1. tetragonal PtNi₂CuAl₄ (No. 99), Zn_Al center (next to 6 Al and 8 Ni), 1 in every 16 substituted: mBEEF (remark: doubtful: it includes the strain energy of another functional's geometry) substitution energy 0.9 eV
2. Mg2SiO4 (P-3m1), Na substituting for Mg (site 1 of 2), 1 in 12: GAM substitution energy 3.4 eV
3. monoclinic GeSi₃ (No. 6), As_Ge center (next to 4 Si), 1 in every 8 substituted: PET-MAD-S 1.6 (machine-learned potential) substitution energy 0.1 eV
4. D022 Pd₃In, W_In center, 1 in every 8 substituted: PET-MAD-S 1.6 (machine-learned potential) substitution energy 1.8 eV
5. Hf2Ge (I4/mcm), Be substituting for Ge, 1 in 8: DFT (r2SCAN) substitution energy 1.7 eV
6. tetragonal NbW₇ (No. 123), Mo_W center (site 4 of 4), 1 in every 28 substituted: SevenNet-l3i5 (machine-learned potential) substitution energy -0.2 eV
7. orthorhombic Sr₂MgAu₄In₃ (No. 21), Pt_Au center (site 1 of 3), 1 in every 12 substituted: SevenNet-l3i5 (machine-learned potential) substitution energy -0.2 eV
8. L11 PtCu (No. 166), In_Pt center, 1 in every 16 substituted: DFT-PBEsol substitution energy 0.1 eV
9. monoclinic CoCuF₆ (No. 12), Ag_Cu center, 1 in every 4 substituted: vdW-DF-cx (remark: doubtful: it includes the strain energy of another functional's geometry) substitution energy 1.7 eV
10. rhombohedral InGaZnO₄ (indium gallium zinc oxide) (No. 160), As_Ga center, 1 in every 4 substituted: TM (remark: doubtful: it includes the strain energy of another functional's geometry) substitution energy 3.4 eV
11. monoclinic Ru₃Cu₈ (No. 12), Ag_Ru center (next to 11 Cu and 1 Ru), 1 in every 9 substituted: r2SCAN+SOC (remark: doubtful: it includes the strain energy of another functional's geometry) substitution energy -0.3 eV
12. AlB2-type scandium diboride (No. 191), Lu_Sc center, 1 in every 18 substituted: hybrid DFT (HSE06) substitution energy 0.7 eV